DFT results

Crystal  Space group  System  Functional  Result  experiment
Sc3InBN5  R3m  -  GGA-PBE  formation energy -0.69 eV per atom  -
Mo4S6TeSe  -  2D form  GGA-PBEsol  lattice constant a 6.388 Å; lattice constant b 11.04 Å; mean distance to the nearest neighbour 2.425 Å; height between the outermost atoms 3.490 Å; shortest distance from S to its first shell of neighbours 2.384 Å; longest distance from S to its first shell of neighbours 2.404 Å  -
AlBN2  P-6m2  at a pressure of 8 GPa  HSE06@PBE  calculated band gap 3.10 eV  -
dimanganese phosphide  P-62m  FM state  WC  density of states within about 0.2 eV of the Fermi level 0.903 states/eV per atom; spin polarisation near the Fermi level 48.12 %; largest spin moment on one atom 2.548 μB  Mn2P (hexagonal, P-62m): ordered moment = 1.68 μB (for Mn, 4.2 K, Mn II site)
Ga4TeSe2S  P3m1  -  PBE+D3(BJ)  elastic constant C13 10.63 GPa; elastic constant C33 36.98 GPa; elastic constant C44 9.96 GPa; Poisson's ratio (Hill average) 0.242  -
indium gold antimonide InAuSb2  P3m1  -  GGA-PBE  density of states within about 0.2 eV of the Fermi level 0.582 states/eV per atom; mean Fermi velocity 5.966 10⁵ m/s  -
AuAsP2O7  C2  -  GGA-PBEsol  hole mass (harmonic mean over directions) 2.045 m_e  -
intermetallic Zr2AgIn  P4mm  at the lattice parameters of Ti2AgIn  r2SCAN+SOC  density of states within about 0.2 eV of the Fermi level 0.668 states/eV per atom; mean Fermi velocity 3.763 10⁵ m/s  -
HfSnO4  P21/m  +1% biaxial strain in the (010) plane  PET-OMat-S (machine-learned potential)  volume 12.1 Å³ per atom  -
intermetallic TiZn2  P6_3/mmc  -  GGA-PBE  spin polarisation near the Fermi level -12.44 %  -
SnSiO4  Imm2  -  MS2  calculated smallest direct gap 3.120 eV  -
intermetallic Ba3Au2  R-3  -1% biaxial strain parallel to (0001)  DFT-LDA  density of states within about 0.4 eV of the Fermi level 0.842 states/eV per atom  -